Computed values

1. RuOF4 on C2H5-precovered Ru(0001) (4.9 C2H5/nm²), lateral cell area: 1.02 nm²: r2SCAN+rVV10//rev-vdW-DF2 (remark: the same calculation in rev-vdW-DF2 missed its lab check on clean surfaces; the layer has a lower arrangement that the search missed; the search may have missed a lower arrangement of the layer) binding energy to the surface (negative if bound) -5.60 eV, change in E_ads with respect to the pristine surface (positive = less strongly bound) -0.20 eV
2. Mo(CH2CHCHCH2)3* on O-precovered Mo(110), 11.4 O nm⁻², lateral cell area: 1.75 nm²: r2SCAN+rVV10//rev-vdW-DF2 (remark: the same calculation in rev-vdW-DF2 missed its lab check on clean surfaces; the layer has a lower arrangement that the search missed) binding energy to the surface (negative if bound) -2.47 eV